Simulation summary

r2SCAN on HSE06 geometries gives a pair made of a Ga dopant on a Hf site and a Sc dopant on a Hf site (Ga(Hf)–Sc(Hf)) in HfZrO4 (Pc, No. 7) (polar orthorhombic phase, Hf and Zr in alternate (001) planes, charge -1, spin 1/2, about C1 symmetry, nucleus: O with 1 Ga at 2.00 Å, 1 Zr at 2.34 Å and 1 Sc at 2.41 Å, with the most spin) (remark: this charge is never the stable one) a CQ(¹⁷O) of -11.7 MHz and a Voronoi atomic spin population ρ of 0.749 electrons.

ωB97M-V/SMD//B3LYP-D4 predicts that the aqueous Si-Si cleavage reaction between HF and the SiH2(SiH3)-SiH3 cluster model of silicon (associative pathway, 2 additional explicit waters, etchant concentration 1 mol/L) (remark: this method missed its lab check) has an activation free energy at 25 °C (largest rise from the reactants or any earlier minimum) of 120.2 kJ mol⁻¹, a log10 of the per-bond transition state theory rate in s⁻¹ at 25 °C in 1 M etchant of -8.3 and a log10 of the bimolecular Eyring rate constant per bond (L mol⁻¹ s⁻¹, 25 °C, dilute limit) of -8.3.

TASK gives interstitial Si near the interface of Si4O5N2 on Si(001) (0.3 Å into the amorphous Si4O5N2 from interface 1, bonded to 1 N + 3 Si at charge +2, bonded to 1 O + 2 Si at charge -2) (remark: one site in one model; one charge is only metastable; includes a wider rearrangement of the stack; the defect moves or rebonds away from this site; the same calculation in HSE06 missed its lab check) a defect level (0/-2) above EV of silicon of 2.08 eV.

r²SCAN gives RuO2 (P4_2/mnm, No. 136) (rutile-type structure, shear on (010) along [001], other stresses relaxed) (remark: run without spin, though a magnetic state lies lower at the highest stress; past the peak, where the crystal may have given way; past the first instability in r2SCAN) an interatomic distance of the most elongated Ru-O neighbor pair at 27.6% applied shear strain of 2.099 angstrom.